DFT results

Ir_1 on Cu(100) by r2SCAN+rVV10 (remark: this method missed its lab check on barriers) => hopping diffusion barrier in the easiest direction 1.122 eV, barrier for exchange with a surface atom 0.699 eV
single Cu adatom on W(1 ML, pseudomorphic)/Ta(110) by r2SCAN+rVV10 (remark: not checked against measurements; the added element's arrangement is assumed) => hopping diffusion barrier in the easiest direction 0.350 eV
single Ru adatom on Pt(1 ML, pseudomorphic)/W(110) by r2SCAN+rVV10 (remark: not checked against measurements; the added element's arrangement is assumed) => hopping diffusion barrier in the easiest direction 0.531 eV
single Cu adatom on Ru(0001) with Ir in a quarter of its top layer by RPBE (remark: not checked against measurements; the added element's arrangement is assumed) => hopping diffusion barrier in the easiest direction 0.137 eV
Ni_1 on Mo(110) by DFT (PBEsol) (remark: the same calculation in r2SCAN+rVV10 missed its lab check on barriers) => hopping diffusion barrier in the easiest direction 0.442 eV
lone Rh adatom on a double pseudomorphic Ru layer supported on Rh(111) by DFT (PBEsol) (remark: not checked against measurements; the added element's arrangement is assumed) => hopping diffusion barrier in the easiest direction 0.446 eV
a single F adatom on bare Si(100), with buckled dimers (p(2×2)) by r2SCAN+rVV10 (remark: this method missed its lab check on barriers; may depend on the cell and k-mesh) => hopping diffusion barrier in the easiest direction 1.905 eV
single Rh adatom on clean TaC(100) by RPBE (remark: the same calculation in r2SCAN+rVV10 missed its lab check on barriers) => hopping diffusion barrier in the easiest direction 0.405 eV
a single Ir adatom on Co(0001) under 3% of biaxial tension by r2SCAN+rVV10 (remark: not checked against measurements) => hopping diffusion barrier in the easiest direction 0.071 eV